DFT results

interfacial N dangling bond backed by two Si and one Al, with F added, in Si₃N₄ on the polar faces of Al₀.₂₅Ga₀.₇₅N, a-Si₃N₄, 1.1 Å from interface 1 on metal-polar Al₀.₂₅Ga₀.₇₅N(0001) by TASK (remark: one site in one model; shallow levels aren't counted; a lower structure may be missing; the passivant doesn't stay bonded at the defect; the defect moves or rebonds away from this site; a nearby site is lower; a lower state of another sort isn't counted) => energetically favoured charge state with EF at the top of the Al₀.₂₅Ga₀.₇₅N valence band 0.00 e, q (EF at Al₀.₂₅Ga₀.₇₅N CBM) -2 e
interstitial H near the interface of SiO2 on the polar faces of Al0.25Ga0.75N, 4.8 Å into the Al0.25Ga0.75N from interface 2, the N face, (000-1), of Al0.25Ga0.75N against SiO2, bonded to 1 N at charge +1, bonded to 3 Al at charge -1 by r²SCAN (remark: one site in one model; shallow levels aren't counted) => energetically favoured charge state with EF at the top of the Al₀.₂₅Ga₀.₇₅N valence band 1 e, q (EF at Al₀.₂₅Ga₀.₇₅N CBM) -1 e